Computed values

Crystal & System & Functional & Remark & Result \\
\hline
InGaZnO$_{4}$ in the amorphous phase & nearest metal to an H on metal at interstitial H (charge -1) & r2SCAN & such values missed their lab check; a learned potential made the glass; some sites aren't minima in HSE06; some sites include a lasting rearrangement of the glass; most sites probably have a lower form & absolute ⁷¹Ga C_Q (mean of 17 sites where that metal is Ga) 19.5 MHz; lowest gallium-71 quadrupolar coupling magnitude C_Q across 17 sites where the atom is gallium 6.5 MHz; magnitude of the strongest ⁷¹Ga NMR quadrupolar coupling C_Q among 17 such Ga sites 36.7 MHz; standard deviation (1σ) of the magnitude of the ⁷¹Ga quadrupolar coupling constant C_Q over 17 sites where that atom is Ga 9.3 MHz; size of the quadrupole coupling C_Q of ⁷¹Ga (mean over the 8 sites where it's bonded to 3 O and 1 H) 19.6 MHz; size of the quadrupole coupling C_Q of ⁷¹Ga (mean over the 7 sites where it's bonded to 4 O and 1 H) 22.4 MHz \\
In-Ga-O in the amorphous phase (In:Ga at. ratio 1:1) & nearest metal to an H on metal at an O vacancy holding one H (charge +1) & r2SCAN & such values missed their lab check; a learned potential made the glass; some sites include a lasting rearrangement of the glass & absolute ⁷¹Ga C_Q (mean of 8 sites where that metal is Ga) 16.0 MHz; lowest gallium-71 quadrupolar coupling magnitude C_Q across 8 sites where the atom is gallium 7.0 MHz; magnitude of the strongest ⁷¹Ga NMR quadrupolar coupling C_Q among 8 such Ga sites 26.1 MHz; standard deviation (1σ) of the magnitude of the ⁷¹Ga quadrupolar coupling constant C_Q over 8 sites where that atom is Ga 6.0 MHz; size of the quadrupole coupling C_Q of ⁷¹Ga (mean over the 4 sites where it's bonded to 3 O and 1 H) 16.7 MHz; size of the quadrupole coupling C_Q of ⁷¹Ga (mean over the 4 sites where it's bonded to 4 O and 1 H) 15.3 MHz \\
amorphous indium gallium zinc oxide with an atomic ratio of In:Ga:Zn = 1:3:2 & metal atom (of those within 4 Å) whose 1s level changes most at an O vacancy (charge +2) & HSE06 on r2SCAN geometries & such values missed their lab check; a learned potential made the glass; some sites include a lasting rearrangement of the glass & absolute ⁷¹Ga C_Q (mean of 7 sites where that metal is Ga) 37.4 MHz; lowest gallium-71 quadrupolar coupling magnitude C_Q across 7 sites where the atom is gallium 19.4 MHz; magnitude of the strongest ⁷¹Ga NMR quadrupolar coupling C_Q among 7 such Ga sites 65.6 MHz; standard deviation (1σ) of the magnitude of the ⁷¹Ga quadrupolar coupling constant C_Q over 7 sites where that atom is Ga 17.5 MHz \\
Ga-Zn-O in the amorphous phase (Ga:Zn at. ratio 2:1) & nearest metal to an H on metal at an O vacancy holding one H (charge -1; with two electrons trapped on metals) & LAK on r2SCAN geometries & such values missed their lab check; a learned potential made the glass; most sites are probably less stable than at charge +1 & absolute ⁷¹Ga C_Q (mean of 4 sites where that metal is Ga) 23.0 MHz; lowest gallium-71 quadrupolar coupling magnitude C_Q across 4 sites where the atom is gallium 12.6 MHz; magnitude of the strongest ⁷¹Ga NMR quadrupolar coupling C_Q among 4 such Ga sites 39.9 MHz; standard deviation (1σ) of the magnitude of the ⁷¹Ga quadrupolar coupling constant C_Q over 4 sites where that atom is Ga 12.0 MHz \\
amorphous indium gallium zinc oxide with an atomic ratio of In:Ga:Zn = 1:3:6 & metal with a share of the trapped electrons at an O vacancy holding one H (charge -1; with two electrons trapped on metals) & LAK on r2SCAN geometries & such values missed their lab check; a learned potential made the glass; some sites may ionize in a larger cell; some sites aren't minima in HSE06; some sites include a lasting rearrangement of the glass; most sites are probably less stable than at charge +1 & absolute ⁷¹Ga C_Q (mean of 7 sites where that metal is Ga) 23.2 MHz; lowest gallium-71 quadrupolar coupling magnitude C_Q across 7 sites where the atom is gallium 18.1 MHz; magnitude of the strongest ⁷¹Ga NMR quadrupolar coupling C_Q among 7 such Ga sites 31.1 MHz; standard deviation (1σ) of the magnitude of the ⁷¹Ga quadrupolar coupling constant C_Q over 7 sites where that atom is Ga 4.1 MHz \\
In-Ga-O in the amorphous phase (In:Ga at. ratio 3:1) & metal with a share of the trapped electrons at an O vacancy holding one H (charge -1; with two electrons trapped on metals) & r2SCAN & such values missed their lab check; a learned potential made the glass; most sites may ionize in a larger cell; most sites are probably less stable than at charge +1 & absolute ⁷¹Ga C_Q (mean of 6 sites where that metal is Ga) 25.0 MHz; lowest gallium-71 quadrupolar coupling magnitude C_Q across 6 sites where the atom is gallium 14.0 MHz; magnitude of the strongest ⁷¹Ga NMR quadrupolar coupling C_Q among 6 such Ga sites 35.8 MHz; standard deviation (1σ) of the magnitude of the ⁷¹Ga quadrupolar coupling constant C_Q over 6 sites where that atom is Ga 7.9 MHz \\
amorphous indium gallium zinc oxide with an atomic ratio of In:Ga:Zn = 1:2:1 & metal with a share of the trapped electrons at an O vacancy (charge 0) & r2SCAN & such values missed their lab check; a learned potential made the glass; some sites include a lasting rearrangement of the glass & absolute ⁷¹Ga C_Q (mean of 19 sites where that metal is Ga) 18.2 MHz; lowest gallium-71 quadrupolar coupling magnitude C_Q across 19 sites where the atom is gallium 6.2 MHz; magnitude of the strongest ⁷¹Ga NMR quadrupolar coupling C_Q among 19 such Ga sites 27.6 MHz; standard deviation (1σ) of the magnitude of the ⁷¹Ga quadrupolar coupling constant C_Q over 19 sites where that atom is Ga 6.2 MHz \\
amorphous indium gallium zinc oxide with an atomic ratio of In:Ga:Zn = 2:3:1 & metal with a share of the trapped electrons at interstitial H (charge -1; with two electrons trapped on metals) & HSE06 on r2SCAN geometries & such values missed their lab check; a learned potential made the glass; some sites may ionize in a larger cell; some sites include a lasting rearrangement of the glass; most sites are probably less stable than at charge +1 & absolute ⁷¹Ga C_Q (mean of 7 sites where that metal is Ga) 23.3 MHz; lowest gallium-71 quadrupolar coupling magnitude C_Q across 7 sites where the atom is gallium 14.2 MHz; magnitude of the strongest ⁷¹Ga NMR quadrupolar coupling C_Q among 7 such Ga sites 39.2 MHz; standard deviation (1σ) of the magnitude of the ⁷¹Ga quadrupolar coupling constant C_Q over 7 sites where that atom is Ga 8.9 MHz \\
In-Ga-O in the amorphous phase (In:Ga at. ratio 1:2) & metal atom (of those within 4 Å) whose 1s level changes most at an O vacancy (charge +2) & HSE06 on r2SCAN geometries & such values missed their lab check; a learned potential made the glass; some sites include a lasting rearrangement of the glass & absolute ⁷¹Ga C_Q (mean of 6 sites where that metal is Ga) 29.0 MHz; lowest gallium-71 quadrupolar coupling magnitude C_Q across 6 sites where the atom is gallium 11.5 MHz; magnitude of the strongest ⁷¹Ga NMR quadrupolar coupling C_Q among 6 such Ga sites 63.6 MHz; standard deviation (1σ) of the magnitude of the ⁷¹Ga quadrupolar coupling constant C_Q over 6 sites where that atom is Ga 18.3 MHz \\
Ga-Zn-O in the amorphous phase (Ga:Zn at. ratio 5:1) & metal atom (of those within 4 Å) whose 1s level changes most at interstitial H (charge +1) & r2SCAN & such values missed their lab check; a learned potential made the glass; some sites include a lasting rearrangement of the glass & magnitude of the strongest ⁷¹Ga NMR quadrupolar coupling C_Q among 4 such Ga sites 20.5 MHz; standard deviation (1σ) of the magnitude of the ⁷¹Ga quadrupolar coupling constant C_Q over 4 sites where that atom is Ga 4.4 MHz \\